{"compound": "V₂O₂Te", "space_group": "I4₁md, #109", "system": "under 5 GPa pressure", "method": "MACE-MPA-0 (machine-learned potential)", "volume [Å³ per atom]": 17}
{"compound": "MnFeB₈", "space_group": "P2/m, #10", "system": "uniaxial [001] strain of -2%", "method": "PET-OMat-S (machine-learned potential)", "energy relative to the unstrained cell [meV/atom]": 6.802, "uniaxial stress, positive in tension [GPa]": -15.70}